Simulation summary

We ran DFT-HSE06 on Cs1 I5 Th2 in #57 and found that its theoretical least direct gap is 0.65 eV.
When Be3 Si1 W2(010) in #63 is calculated with DFT-r2SCAN, the work function is 4.8 eV.
We ran DFT-HSE06 on olivine-type Mg₂SnS₄ and found that its theoretical band gap is 3.2 eV. When it is measured, the band gap is 2.05 eV (orthorhombic, approximate).
When Ca1 Ga2 Rh3 in #191 is calculated with DFT-r2SCAN, the density is 7.91 g/cm³, the energy above competing phases is 3 meV/atom, the cohesive energy is 4.71 eV/atom and the states at Fermi level is 0.50 per eV per atom.
When Bi4 I4 Mg1 Sr7 in #7 is calculated with r2SCAN+rVV10, the volume is 39 Å³/atom.
When interstitial H in CuHg2BS4 in I-4 is calculated with r2SCAN, against HSE06's band edges, the formation energy of interstitial H⁺ at the valence-band top is 0.49 eV.
When the (010) surface of Li4ZnTeO6 in C2/m is calculated with DFT-r2SCAN, the ionization energy is 5.5 eV.
We ran r2SCAN+rVV10 on Au1 La5 Te4 in #12 and found that its bulk modulus is 59 GPa.